DFT results

formula & symmetry & case & method & energy released on reaction with solid Fe [eV per Fe atom] & first-stage gravimetric Fe uptake capacity [%] \\
\hline
HfTi$_3$N$_2$ & Amm2 & species: Fe & DFT (r2SCAN) & 0.33 & 16.0 \\